Simulation summary

1. La₂O₆W (space group I4̄2m, no. 121): PET-OMAD-S (machine-learned potential) lowest zone-center optical phonon frequency (negative if imaginary) -96.44 1/cm
2. C15 Laves phase TaV₂, uniaxial strain ε = +2% along [001]: r²SCAN density ρ 10.45 g cm⁻³, ⟨dNN⟩ 2.637 angstrom, minimum first-shell distance around Ta 2.929 angstrom, distance from Ta to its farthest first-shell neighbor 3.080 angstrom, average lateral strain -0.759 %
3. HfTa2Si6 (space group C222), +0.8% biaxial strain in the (010) plane: PBE distance from Si to its farthest first-shell neighbor 3.397 angstrom, strain along the (010) plane normal -0.280 %
4. InGaBP3 (space group P3m1): PET-OMAD-S (machine-learned potential) Hill shear modulus 41.51 GPa, E_VRH 107.1 GPa, C11 130.3 GPa, C12 55.29 GPa, C13 50.65 GPa, C33 206.3 GPa
5. As₂NbO₁₀Ta (space group Pm, no. 6): r²SCAN formation energy -1.99 eV per atom
6. CInZr₂ MAX phase (space group P6₃/mmc, no. 194), (0001)-plane biaxial strain: -1%: rSCAN (remark: doubtful: the average over energy may be far from the value at the Fermi level itself, and can even change the other way) mean density of states in a window of roughly ±0.2 eV centred on EF 0.265 states/eV per atom
7. InAlN2 (space group P3m1): LDA formation energy -1.03 eV per atom
8. KLiTa2O6 (space group R3): PBEsol (remark: without LO-TO splitting) ω_max(Γ) 937 1/cm